crystal  case  method  remark  reaction energy ΔE for V_O (charge 0) + ½F2 → filled site (charge +1) with E_F at the conduction band minimum (negative if favourable) [eV]  reaction energy ΔE for V_O (charge +2) + ½F2 → filled site (charge +1) with E_F at the conduction band minimum (negative if favourable) [eV]
F on O's site in amorphous InGaZnO4 of low density (5.53 g/cm³)  at an O site originally bonded to Zn at 1.96 Å, In at 2.05 Å, In at 2.07 Å  HSE06 (relaxed in HSE06)  a learned potential made the glass; not checked against measurements; one site in one model  -4.16  -5.18